[r²SCAN+rVV10] α-cristobalite SiO₂(101) slab bearing 4.9 single silanols (≡Si-OH) per square nanometer of surface, band of the Hf-O stretch of OH bonded to Hf (mixed with the bend of OH bonded to Hf; the lower in wavenumber of 2 such; 2 modes per cell) at the reacting site before the step Hf-O-H* + ZrCl4 → Hf-O-ZrCl3* + HCl (earlier: HfCl4 binds at O-H and loses Cl as HCl, then H2O replaces the grafted group's Cl with OH, releasing HCl (three times)), 1.6 nm² supercell (remark: such values missed their lab check in r2SCAN+rVV10): ν̃_harm of the band's lowest-wavenumber component = 536 cm⁻¹, max. harmonic freq. in the band = 551 cm⁻¹, harmonic vibrational frequency for an electric field normal to the surface = 538 cm⁻¹, harmonic vibrational frequency (E ∥ surface) = 546 cm⁻¹